Computed values

Formula  Space group  Case  Method  Remark  Result
Nb4Ba2LiNaO12  I4/mmm, No. 139  -  r2SCAN  doubtful: the cell and its end members may not have kept one structure  ΔE_mix vs. P4/mmm NaBaNb2O6 and P4/mmm LiBaNb2O6 -0.275 meV per atom
(010)-oriented HgBeS2 surface  Pmn21, No. 31  7.6 Å slab  PBEsol  -  E_vac − E_VBM 5.46 eV